DFT results

| formula | system | method | remark | core-level Hf 4f7/2 binding energy (from the vacuum level of the adsorbate-free surface, calibrated to one measured line) [eV] |
|---|---|---|---|---|
| hydroxyl-covered monoclinic HfO₂(1̄11) with OH densities of 2.3 nm⁻² (terminal) and 2.3 nm⁻² (bridging) | surface Hf atom (bonded to 6 O; 2.1 Å below the adsorbate-free surface's top heavy atom) beside the adsorbed product of the step O-H* + (O)2Hf(NMe2)2* → (O)3Hf(NMe2)* + HNMe2 (earlier: Hf(NMe2)4 binds at O-H and loses NMe2 as HNMe2, then the grafted group loses NMe2 as HNMe2 to another O-H), coverage 0.76 × 10¹⁴ cm⁻² | HSE06 ΔSCF on r²SCAN+rVV10 geometries | its lab check passed, but had no case like this; its calibration, in a metal, may not carry over; the product may have lower forms; less sure for a transition metal in a compound | 21.30 |